First-principles data

Pt2Si [I4/mmm], in tension along [100], other stresses relaxed by r²SCAN => σ_true at 9.7% tensile strain 14.2 GPa
amorphous SiOCN with 11 at.% H (Si40O40N18C10H14 model), reaction Si-O + H2S → Si-SH + H-O of one molecule with one Si-O bond, at one 1.63 Å bond picked for a low transition state, with the attacked Si bonded to 4 O, and the leaving O to 2 Si at an angle of 156° to the bond, at the transition state by r2SCAN+rVV10 (remark: the glass is a bond-switching model) => Bader atomic charge Q of the attacked silicon centre 3.15 e, leaving O Bader charge -1.52 e, Bader charge of the sulfur from the molecule -0.52 e, Bader charge of the transferred hydrogen 0.54 e
the reaction Ti(CH3)2Cp2(g) + SiH3N(CH3)2(g) → TiSi(s) + 16/7 CpH(g) + HN(CH3)2(g) + H2(g) + 4/7 CH4(g) by ωB97M(2) with measured sublimation enthalpies and rev-vdW-DF2's formation energy of the solid (remark: the same calculation in ωB97M-V missed its lab check) => ΔH(298 K) of reaction 0.80 eV
HZO (HfZrO4) [Pc, No. 7], N substituting for O (NO), on the O site with 2 Hf + 2 Zr neighbours at a mean 2.19 Å, net spin 0 μB at charge +7 and 1 μB at charge +6, in a metastable form at charge +6 by HSE (remark: it has rearranged away from the named sites; one charge is never the lowest (negative U); an unsure charge correction; a lower structure may be missing; such energies were too low in their lab check) => vertical photoionization energy for electron emission from charge state +6 3.02 eV
antiferrodistortive STO, Ru substituting for Ti (RuTi), charge +2, spin 1, about C1 symmetry, nucleus: O with 1 Ru at 1.86 Å, 1 Ti at 2.16 Å and 2 Sr at 2.70 to 2.74 Å, 1.86 Å from the atom with the most spin, mean of 2 alike by HSE (remark: some of the distortion may be the host's own) => smallest-magnitude principal value of the ¹⁷O hyperfine tensor 5.08 MHz, intermediate-magnitude principal value of the ¹⁷O hyperfine tensor 8.95 MHz, largest-magnitude principal value of the ¹⁷O hyperfine tensor -25.1 MHz, core contribution to the ¹⁷O Fermi contact term 6.31 MHz
2H-MoSe2 [P63/mmc], Cu on Mo's site, with the pure elements as reservoirs by rev-vdW-DF2 with HSE06 band edges (remark: not checked against measurements) => formation energy for EF in the middle of the band gap 4.63 eV, defect charge state q (EF at midgap) -1 e
the gas-phase ligand exchange SiHCl3 + Ga(CH3)3 → SiHCl2CH3 + Ga(CH3)2Cl by ωB97X-D3(BJ) => reacting Si-Cl bond length in reactant 1 2.03 Å, Mayer bond index for the Si-Cl bond that reacts in the first reactant 1.22, Hirshfeld charge of Si in the first reactant 0.35 e, length of the reacting Ga–C bond in the second reactant 1.97 Å, MBO of the reacting Ga–C bond in reactant 2 1.03, net atomic charge of Ga in the second reactant from Hirshfeld analysis 0.52 e
IrAl [Pm-3m, No. 221], Sc substituting for Ir (ScIr) by RPBE on r2SCAN geometries (remark: not checked against measurements; may not be converged with the cell's size) => dissolution energy of Sc with elemental bulk Sc and Ir as reference states 1.66 eV
silicon carbodiimide nitride (Si2CN4) [Aea2, No. 41], interstitial Co atom (Co_i), in the growth that favours it most, with chemical potentials relative to the elements of 0 eV for Co by r2SCAN with HSE06 band edges (remark: a lower state may be missing; an unsure finite-size correction; not checked against measurements) => formation energy at the VBM for charge state +2 -2.00 eV, formation energy at the VBM for charge state -3 15.81 eV
(101) surface of α-cristobalite SiO2 with 4.9 Q³ silanols/nm², band of the Mo-O stretch of O bonded to Mo and Si (mixed with the Si-O stretch of O bonded to Mo and Si; one mode per cell) at the reacting site before the step O-MoCl4* + AlEt3 → O-MoEtCl3* + AlEt2Cl (earlier: MoCl5 binds at O-H and loses Cl as HCl), 1.6 nm² cell by r2SCAN+rVV10 (remark: such values missed their lab check in r2SCAN+rVV10) => harmonic normal-mode frequency 954 cm⁻¹
unsupported 10-cation-layer (111) slab cleaved from ferroelectric o-HfO2 (Pca21), polar axis c, with 1 × (OH⁻ added on the positive face and H⁺ added on the negative face) per 45 Å² cell by r2SCAN+rVV10 (remark: not checked against measurements; sensitive to the arrangement of H; the k-mesh can miss a band edge) => electron affinity χ of the positively poled surface, referenced to the bulk conduction band minimum 2.22 eV, bulk-based EA of the negatively polarized surface 1.37 eV
amorphous indium gallium zinc oxide with an atomic ratio of In:Ga:Zn = 1:1:2, Ga atom (bonded to 4 O; 3.15 Å from the defect) at interstitial H (charge -1; as H on metal; nearest metals Zn at 1.6 Å, Zn at 1.9 Å, Ga at 2.5 Å, Zn at 2.6 Å and Ga at 3.0 Å) by LAK on r2SCAN geometries (remark: such values missed their lab check; a learned potential made the glass; usually not the lowest form at this charge) => ⁷¹Ga quadrupolar coupling constant C_Q -7.1 MHz
diamond cubic silicon, Bi-N pair (Bi_Si–N_i), in its lowest form at each charge by HSE => ΔEf (q = 0) at a hydrostatic volume change ΔV/V0 = -1.5% 212 meV, ΔEf (q = 0) at a hydrostatic volume change ΔV/V0 = +1.5% -208 meV, E_f(ε) − E_f(0) for charge state q = 0, biaxial strain ε = -2% in the (001) plane, most favorable orientation 234 meV, E_f(ε) − E_f(0) for charge state q = 0, biaxial strain ε = +2% in the (001) plane, most favorable orientation -418 meV, E_form(ε = -1%) − E_form(ε = 0), uniaxial σ ∥ [110], q = 0, lowest-energy orientation 24 meV, E_form(ε = +1%) − E_form(ε = 0), uniaxial σ ∥ [110], q = 0, lowest-energy orientation -142 meV
single titanium atom adsorbed on a suspended TiS3 monolayer by dielectric-dependent range-separated hybrid r2SCAN (remark: depends on the cell's size; such values missed their lab check) => (2+/+) level relative to the valence band maximum 0.19 eV, (2+/+) level's depth below the conduction band minimum 1.31 eV, (+2/+1) charge transition level relative to the vacuum level -5.83 eV
2H-tungsten diselenide, N substituting for Se (NSe), 2H polytype, at the measured lattice, charge -1, C3v symmetry, local vibrational mode: the 2nd highest of 3, mainly a stretch of W-N, degenerate by r²SCAN => fractional contribution of the defect's nitrogen atom to the kinetic energy of the mode 0.96, fractional contribution to the mode kinetic energy from a W neighbour 2.02 Å away from the N of the defect 0.03, inclination to the c axis of the motion of the nitrogen atom in the defect 36 deg
wurtzite GaN [P63mc], Li on Ga's site next to O on N's site, net spin 1 μB at charge 0 and 0 μB at charge -1 by HISS (remark: such values missed their lab check) => free-to-bound emission linewidth at 0 K (electron capture in charge state 0) 0.50 eV